Formula; Case; Functional; Result
gaseous VCl3(NCO); name: trichloro(isocyanato)vanadium; ωB97M-V//ωB97X-D3(BJ); "V 3d contribution to the orbital occupied by the extra electron at the optimized anion geometry 71 %; Cl 3p contribution to the orbital occupied by the extra electron at the optimized anion geometry 18 %; root-mean-square orbital radius r_rms of the excess electron (relaxed anion) 1.5 Å"
gaseous V(NEtMe)4; name: tetrakis(ethylmethylamido)vanadium; ωB97M-V//ωB97X-D3(BJ); "V 3d contribution to the orbital occupied by the extra electron at the optimized anion geometry 65 %; N 2p contribution to the orbital occupied by the extra electron at the optimized anion geometry 26 %; H 1s contribution to the orbital occupied by the extra electron at the optimized anion geometry 4 %; root-mean-square orbital radius r_rms of the excess electron (relaxed anion) 1.7 Å"
gaseous VO(OiPr)3; name: triisopropoxooxovanadium; ωB97M-V//ωB97X-D3(BJ); "V 3d contribution to the orbital occupied by the extra electron at the optimized anion geometry 79 %; O 2p contribution to the orbital occupied by the extra electron at the optimized anion geometry 12 %; excess-electron orbital weight outside the occupied free-atom shells (relaxed anion) 5 %; root-mean-square orbital radius r_rms of the excess electron (relaxed anion) 1.2 Å"
gaseous V(O)H3; name: trihydridooxovanadium; ωB97M-V//ωB97X-D3(BJ); "V 3d contribution to the orbital occupied by the extra electron at the optimized anion geometry 88 %; H 1s contribution to the orbital occupied by the extra electron at the optimized anion geometry 7 %; root-mean-square orbital radius r_rms of the excess electron (relaxed anion) 1.1 Å"